{"formula": "YNi6Sn6", "sg": "Immm", "xc": "DFT (r2SCAN)", "electrons per atom (filled shells, Sn 5p)": 2.8, "band centre from the Fermi level (filled shells, Sn 5p) [eV]": -3.86}
{"formula": "Cu4Au2Al", "sg": "I4/mmm", "xc": "DFT (r2SCAN)", "theoretical band gap with spin-orbit coupling [eV]": 0.00}
{"formula": "monoclinic Cl6 Pb2 Pd1", "sg": "P21/c", "xc": "r2SCAN+rVV10 shifted to the HSE06 gap", "onset of direct absorption at 1 per μm [eV]": 2.98, "theoretical onset above band gap [eV]": 0.11, "onset of direct absorption at 10 per μm [eV]": 2.99, "direct absorption at 589 nm [per μm]": 0.00, "efficiency of an ideal solar cell 0.5 μm thick by direct absorption [%]": 4.6}
{"formula": "trigonal dicesium cerium hexachloride", "sg": "P-3m1", "xc": "r2SCAN+rVV10 shifted to the HSE06 gap", "refractive index at 589 nm (across c)": 1.87, "refractive index at 589 nm (along c)": 1.83}
{"formula": "La3NiZn", "sg": "C2/m", "xc": "DFT (r2SCAN)", "unscreened plasma energy of free electrons [eV]": 2.16, "least unscreened plasma energy over polarisations [eV]": 1.89, "lowest plasmon [eV]": 11.23, "plasmonic quality −ε1/ε2 at 633 nm": 0.25, "sunlight absorbed by an opaque piece [%]": 35, "daylight through a 10 nm film [%]": 18}
{"formula": "SrIr3Cu2", "sg": "P6/mmm", "xc": "DFT (r2SCAN)", "remark": "metallic, and in good metals electrons carry most of the heat", "bulk over shear modulus": 2.54, "longitudinal sound speed [km/s]": 4.46, "transverse sound speed [km/s]": 2.27, "mean sound speed [km/s]": 2.54, "Debye temperature [K]": 296, "minimum lattice thermal conductivity [W/(m K)]": 0.76}
{"formula": "orthorhombic Cu2 Y3", "sg": "Cmmm", "xc": "DFT (r2SCAN)", "reflectance (450 nm) [%]": 44, "reflectance (550 nm) [%]": 50, "reflectance (633 nm) [%]": 55, "reflectance (650 nm) [%]": 55}
{"formula": "Ba6PtAg3", "sg": "P21/c", "xc": "DFT (r2SCAN)", "electrons per atom (filled shells, Ba 5p)": 6.0, "band centre from the Fermi level (filled shells, Ba 5p) [eV]": -14.43, "electrons per atom (filled shells, Pt 5d)": 9.5, "band centre from the Fermi level (filled shells, Pt 5d) [eV]": -3.15, "electrons per atom (filled shells, Ag 4d)": 9.9, "band centre from the Fermi level (filled shells, Ag 4d) [eV]": -4.90}